Computed values

[r2SCAN+U] F6 Mn1 Ra1 in R-3m, No. 166: magnetisation = 0.30 T
[r2SCAN+U] Br3 F1 Pu2 in C2/m, No. 12: magnetisation = 0.81 T
[DFT-r2SCAN] Cr3 Mn1 Na3 Se8 in R-3m, No. 166: magnetisation = 0.43 T
[DFT-r2SCAN] Ta2CrPt9 in P4/mmm: magnetisation = 0.26 T, spin polarisation at Fermi level = 51 %